According to SOGGA, Co2ZrGe2 [Fmmm] has an atomic volume of 14.1 Å³ per atom.
According to SevenNet-l3i5 (machine-learned potential), Nb8RuIr3Co12 [R-3m] has an atomic volume of 13.7 Å³ per atom.
At the rVV10 level, ErSeI [Pmmn] (remark: not the ground state) shows an atomic volume of 34.6 Å³ per atom.
According to DFT-PBEsol, Ti3InO [Cmcm] has an atomic volume of 14.6 Å³ per atom.